- the gas-phase addition WO2Cl2 + HF → WO(OH)Cl2F: transition-state theory with Eckart tunneling on ωB97M-V//ωB97X-D3(BJ) (remark: not checked against measurements; part of the path wasn't followed, so the barrier may be higher; may be far slower at low pressure) decadic logarithm of the reaction rate constant in cm³ per molecule per second at 100 °C in the high-pressure limit -17.1, decadic logarithm of the reaction rate constant in cm³ per molecule per second at 200 °C in the high-pressure limit -16.3, decadic logarithm of the reaction rate constant in cm³ per molecule per second at 300 °C in the high-pressure limit -15.8, decadic logarithm of the reaction rate constant in cm³ per molecule per second at 400 °C in the high-pressure limit -15.4
- initially bare amorphous InGaZnO4, then with 3.4 HF per nm² added, recoil ejection of InF from the surface, kick along the outward normal to the group InF as a whole, which has 4 In-O bonds to the surface and whose In lies 1.92 Å below the highest atom, 1.16 nm² cell at 0 K, one trajectory after a recoil of 13.99 eV: r2SCAN molecular dynamics (remark: a learned potential made the glass) polar emission angle of InF(OH) on clearing the surface 5 degrees, in-plane centre-of-mass kinetic energy of the InF(OH) group as it comes free 0.01 eV, internal kinetic energy of InF(OH) at the moment of escape 0.66 eV, instantaneous kinetic energy of the substrate atoms as the InF(OH) breaks clear 2.05 eV, maximum atomic displacement in the slab as the InF(OH) clears the surface 3.16 Å
- C2(ads) on (Al,Ir)-terminated IrAl(110) with preadsorbed Al (15.6 nm⁻²), 1.02 nm² cell: r2SCAN+rVV10//rev-vdW-DF2 (remark: the same calculation in rev-vdW-DF2 missed its lab check on clean surfaces; the surface itself rearranges) formation energy relative to CH4(g) and H2(g) 4.40 eV, ΔΔE_ads vs. clean surface (positive = weaker binding) 0.70 eV
- amorphous In-Ga-Zn oxide (In:Ga:Zn = 10:1:1), O atom (neighbours In at 2.06 Å (which has 5 O), In at 2.11 Å (5 O), In at 2.15 Å (5 O)), defect-free, quenched sample 5, 1 eV broadening, energy scale calibrated to ZnO's measured peak: r2SCAN with half a core hole (remark: not checked against measurements; a learned potential made the glass) O K-edge absorption intensity at the top of peak 1 of 2 (as a cross section) 0.99 Mb, cross section at the 2nd of 2 maxima in the O K-edge NEXAFS 0.93 Mb
- aqueous complex-formation reaction Cd(C2H3O2)(H2O)6⁺ + C2H3O2⁻ = Cd(C2H3O2)2(H2O)3⁰ + 3 H2O, ligand, in any protonation state: acetate: DLPNO-CCSD(T)/CBS//B3LYP-D4 plus ωB97M-V/SMD solvation with no outer waters (remark: the same calculation in ωB97M-V/SMD missed its lab check; the method's mean absolute error on like measurements is 9.5 log units) binding constant expressed as log10 K at 25 °C 11.3
- tetragonal HfAl3 (I4/mmm), free-standing (112) slab, 0.23 nm thick,, D022 structure, 1 atomic layer, 300 K, current along [11-1]: PBEsol + non-self-consistent spin-orbit coupling on rescaled r2SCAN geometries (remark: not checked against measurements; the relaxation wasn't fully converged; functionals differ widely on its moments; run without spin, though it may be magnetic) ballistic electrical conductance per unit width with a rigid -0.2 eV shift of the Fermi level 2.56 G₀/nm, ballistic electrical conductance per unit width with a rigid -0.1 eV shift of the Fermi level 2.96 G₀/nm, ballistic electrical conductance per unit width with a rigid +0.1 eV shift of the Fermi level 3.23 G₀/nm, ballistic electrical conductance per unit width with a rigid +0.2 eV shift of the Fermi level 2.10 G₀/nm
- one N guest atom on free-standing monolayer h-BN with a double vacancy (two neighbouring atoms removed), at the transition state for passing through: r2SCAN+rVV10 (remark: bonds of the sheet break open; the top is no saddle, but the path's highest minimum; changing places with one of the sheet's atoms may be far easier) total spin moment M_s 1 μ_B, largest antiparallel atomic moment, magnitude in the PAW sphere 0.54 μ_B, largest site-projected magnetic moment, absolute value within its PAW sphere 0.61 μ_B
- amorphous HfO2 with 6.7 OH per nm², band of the antisymmetric Hf-O stretch of O bonded to two Hf (mixed with the bend of OH bonded to two Hf; one mode per cell) at the reacting site after the step O-H* + HfCl4 → O-HfCl3* + HCl, 1.2 nm² cell: rev-vdW-DF2 (remark: not checked against measurements; one small patch, and a learned potential made the glass; the product may have lower forms) absolute IR intensity A per cell (E-field perpendicular to the surface) 57 km/mol
- single Au atom adsorbed at the B step edge (triangular microfacet) of Zn(0001): DFT-PBEsol (remark: the adatom is metastable, as it's lower once it enters or rearranges the surface) E(step foot) − E(terrace) -1.034 eV
- gallium mononitride, substitutional Sc on the Ga site neighboring substitutional B on the Ga site (Sc_Ga–B_Ga), charge 0, Cs symmetry, local vibrational mode: the 6th highest of 6, mainly a stretch of N-B, in a phonon gap: DFT-r2SCAN (remark: its lab check passed, but had no case like this) vibrational frequency in the harmonic approximation 443 cm^-1, ω_harm (defect B: ¹¹B → ¹⁰B) 453 cm^-1
- Ge(110), with one H on each top Ge atom, etch step (*Ge)(*GeH)GeF2 + HF(g) + HF(g) → (*GeH)GeF3 + *GeH + HF(g) (HF breaking the Ge-Ge back bond, with a second HF as the proton's relay; once the site has reacted with 1 HF), 1.36 nm² cell: HSE06-D3(BJ)//r2SCAN+rVV10 (remark: its k-points omit Γ, so the gap may be too wide) calculated E_gap (thin slab, incl. surface states, before reaction) 2.41 eV, E_HOMO (slab, before reaction, vs. vacuum) -5.42 eV, vacuum-referenced lowest unoccupied eigenvalue of the slab prior to the step -3.01 eV, calculated gap between the highest occupied and lowest unoccupied levels of the thin slab, surface states included, after the step and loss of any gaseous product 2.43 eV, vacuum-referenced energy of the slab's highest occupied state after reaction and desorption of any volatile product -5.95 eV, lowest unoccupied energy level of the slab relative to vacuum after the reaction step and removal of any gaseous product -3.53 eV
- zircon-type hafnium(IV) silicate, interstitial H neighboring an O vacancy (H_i–V_O), charge -2, C1 symmetry, atom: the defect's H, with 2 Hf, 1 Si and 1 O as neighbours: DFT-r2SCAN on-site IFC along the stiffest principal axis (rest of the lattice fixed) 10.9 eV/Å², on-site IFC (intermediate axis, other atoms fixed) 4.13 eV/Å², on-site IFC (softest axis, other atoms fixed) 3.08 eV/Å², harmonic zero-point energy difference (H minus D) 66 meV
- hydroxylated α-Al2O3(0001), with 15.3 bridging OH per nm², N atom (in a molecule with no bond to the surface; bonded to 2 C and Hf; one of 4 alike) of intact adsorbed Hf(NEt2)4, coverage 0.73 per nm²: PBEsol ΔSCF on r2SCAN+rVV10 geometries (remark: its lab check passed, but had no case like this) N 1s core-level binding energy (CLBE, from the surface's pre-adsorption vacuum level, aligned to one measured peak) 402.05 eV
- S on O's site near the interface of amorphous HfO2 on monolayer MoS2, 0.9 Å into the amorphous HfO2 from interface 2, at a site bonded to 3 Hf: HSE06+D3(BJ) (remark: one site in one model; a metastable level; includes a wider rearrangement of the stack; this method missed its lab check; includes rebonding) optical charge transition level from +1 to 0 with respect to the VBM of single-layer MoS2, positive upward 1.71 eV, reorganization energy in the final charge state, q = +1 → 0 0.76 eV, configuration coordinate displacement ΔQ for the +1/0 transition 11.3 amu^½ Å
- In-Zn-O in the amorphous phase (In:Zn at. ratio 1:2), In atom (bonded to 5 O; 2.32 Å from the defect) at an O vacancy (charge +2; the missing O was bonded to 2 In and 1 Zn; nearest metals In at 2.1 Å, Zn at 2.2 Å, In at 2.3 Å, Zn at 2.6 Å and Zn at 3.2 Å): HSE06 on r2SCAN geometries (remark: such values missed their lab check, which had only other elements; a learned potential made the glass) ¹¹⁵In quadrupole coupling C_Q (eQV_zz/h) -324 MHz
- amorphous InGaZnO_x (In/Ga/Zn molar ratio 3/1/2), Zn atom (bonded to 4 O; 2.83 Å from the defect) at an O vacancy holding one H (charge -1; as H on metal; the missing O was bonded to 3 In; nearest metals In at 1.9 Å, In at 2.2 Å, In at 2.2 Å, Zn at 3.5 Å and Zn at 3.5 Å): DFT-r2SCAN (remark: not checked against measurements; a learned potential made the glass; it may ionize in a larger cell; metals trap two of the electrons, and in HSE06 such forms are almost never as stable as charge +1; includes a lasting rearrangement of the glass; without the cell's charged background, about 0.2 eV higher per unit of positive charge; with the core hole its sign may differ) initial-state Zn 1s core-level shift (CLS) from the mean Zn binding energy in the defect-free film 0.35 eV, initial-state ΔBE(Zn 1s) vs. the same atom without the defect 0.06 eV